{"formula": "silicon(IV) selenide (SiSe2)", "sg": "C2/c, no. 15", "case": "iron at the silicon position, substitution level 1/12", "xc": "HSE06", "calculated energy gap between occupied and unoccupied states [eV]": 0.774, "M_tot per cell [μ_B]": 4, "maximum local spin moment [μ_B]": 3.502}
{"formula": "Sn3PtS8", "sg": "P-1", "case": "Cl substituting for S (site 1 of 4), 1 in 16", "xc": "PBE+D3(BJ)", "calculated energy gap between occupied and unoccupied states [eV]": 0.000}
{"formula": "GeSi2N4", "sg": "Pm, no. 6", "case": "neutral nitrogen vacancy defect (site 2 of 8), simulation box of 28 atoms", "xc": "GFN1-xTB (tight binding)", "calculated energy gap between occupied and unoccupied states [eV]": 0.000}
{"formula": "Cd3SeTe2", "sg": "Cm, no. 8", "case": "bismuth at the selenium position, substitution level 1/5", "xc": "PBE", "calculated energy gap between occupied and unoccupied states [eV]": 0.000}
{"formula": "YScAlN3", "sg": "P3m1, no. 156", "case": "carbon at the nitrogen position (next to 3 Sc and 3 Y), substitution level 1/12", "xc": "PBEsol", "calculated energy gap between occupied and unoccupied states [eV]": 0.000}
{"formula": "Ga5N2As3", "sg": "Cm, no. 8", "xc": "r2SCAN0", "calculated energy gap between occupied and unoccupied states [eV]": 0.000}
{"formula": "InAlSb2", "sg": "P3m1", "case": "neutral Al-on-Sb antisite (next to 1 Al and 3 In), 36-atom cell", "xc": "LDA", "calculated energy gap between occupied and unoccupied states [eV]": 0.000}
{"formula": "W3MoSSe7", "sg": "P3m1, no. 156", "case": "neutral tungsten vacancy defect (site 1 of 3), simulation box of 36 atoms", "xc": "PBE+D3(BJ)", "calculated energy gap between occupied and unoccupied states [eV]": 0.000}
{"formula": "SnSb2Se2Te2", "sg": "R3m, no. 160", "xc": "r2SCAN+rVV10", "calculated energy gap between occupied and unoccupied states [eV]": 0.090}
{"formula": "SnSi3Ge4", "sg": "Amm2, no. 38", "case": "at a (001) biaxial strain of -2%", "xc": "AM05", "calculated energy gap between occupied and unoccupied states [eV]": 0.000}
{"formula": "In4GaAs2Sb3", "sg": "Cm, no. 8", "case": "neutral indium vacancy defect (next to 1 As and 3 Sb), simulation box of 30 atoms", "xc": "HSEsol", "remark": "doubtful: the step to a band edge, which was taken from another method's bands, may not hold here", "calculated energy gap between occupied and unoccupied states [eV]": 0.000}
{"formula": "Ta2NbN3", "sg": "R32, no. 155", "case": "hafnium at the tantalum position, substitution level 1/8", "xc": "r2SCAN+SOC", "calculated energy gap between occupied and unoccupied states [eV]": 0.000}